When CrVSe<sub>3</sub> (space group P2<sub>1</sub>/m) is calculated with r2SCAN, the B/G ratio is 1.56, the longitudinal wave speed c<sub>L</sub> is 4.44 km/s, the transverse speed of sound is 2.61 km/s, the mean sound velocity v<sub>m</sub> is 2.90 km/s, the Debye temperature is 316 K and the amorphous limit of the lattice thermal conductivity is 0.72 W/m-K. When CeThTiN4 (space group Cmcm) is calculated with r2SCAN, the Ti quadrupolar coupling magnitude is 52.5 MHz and the highest-frequency Ti NQR line is 11.3 MHz. When Ti<sub>6</sub>Be<sub>23</sub> (space group Fm-3m) is calculated with r2SCAN, the EFG V<sub>zz</sub> (Ti) is 3.67 ×10²¹ V/m², the Ti-site field-gradient asymmetry parameter is 0.00, the Ti quadrupolar coupling magnitude is 21.9 MHz and the highest-frequency Ti NQR line is 4.70 MHz. When Hf<sub>2</sub>ZrIr (space group P4/mmm) is calculated with r2SCAN, the mean Bader atomic volume of hafnium is 17.4 Å3, the mean Bader atomic volume of zirconium is 19.9 Å3 and the mean Bader atomic volume of iridium is 24.3 Å3. When Pd3Ag2S (space group P4132) is calculated with r2SCAN, the mean Bader atomic volume of palladium is 16.4 Å3, the mean Bader atomic volume of silver is 17.0 Å3 and the mean Bader atomic volume of sulfur is 13.5 Å3. When Rb2ZnNiF6 (space group Fm-3m) is calculated with r2SCAN+U, the magnetic moment is 0.00 μB/atom. We ran r2SCAN on FeCoNi<sub>2</sub> (space group Cmmm) and found that its formation energy from the elements is -0.08 eV/atom. We ran r2SCAN on ScPtZn<sub>3</sub> (space group P2<sub>1</sub>/m) and found that its formation energy from the elements is -0.60 eV/atom. We ran HSE06 on K<sub>3</sub>Cm(AsO<sub>4</sub>)<sub>2</sub> (space group P2<sub>1</sub>/m) and found that its calculated direct band gap is 5.60 eV and its calculated SOC-corrected band gap is 4.99 eV. We ran r2SCAN on TaIrPd2 (space group Amm2) and found that its ω<sub>p</sub> is 2.72 eV, its v<sub>F</sub>,rms is 3.54 ×10⁵ m/s, its ρ<sub>0λ</sub> product is 29.1 ×10⁻¹⁶ Ω m², its minimum plasma frequency is 2.05 eV, its plasma frequency along the direction where it is highest is 3.05 eV and its ρλ product along the best axis is 24.4 ×10⁻¹⁶ Ω m². We ran r2SCAN+U shifted to the HSE06 gap on TiVO<sub>4</sub> (space group Cm) and found that its calculated energy difference ΔE (absorption onset minus band gap) is 0.31 eV, its optical absorption edge at 10 μm⁻¹ (direct transitions only) is 2.87 eV, its direct optical absorption coefficient α at λ = 589 nm is 0.00 per μm and its maximum theoretical PV efficiency for a 0.5-micrometer-thick absorber (direct absorption only) is 6.1 %. When Mg<sub>2</sub>Ti (space group P-3m1) is calculated with r2SCAN, the mean Bader effective charge Q<sub>B</sub> of Mg is 0.76 e and the mean Bader effective charge Q<sub>B</sub> of Ti is -0.46 e. When CaHfO<sub>3</sub> (space group R-3) is calculated with GW (G0W0 from r2SCAN), the calculated E<sub>g</sub> is 7.35 eV. When spinel CaY<sub>2</sub>S<sub>4</sub> is calculated with r2SCAN+rVV10, the CBM effective mass is 0.56 m0. We ran r2SCAN on UK2Cl8 (space group C2/m, #12) and found that its band gap E<sub>g</sub> neglecting spin-orbit coupling (r2SCAN) is 0.37 eV. We ran r2SCAN on Ca<sub>2</sub>Ni<sub>2</sub>Sn<sub>3</sub> (space group C2/m) and found that its calculated E<sub>g</sub> is 0.00 eV.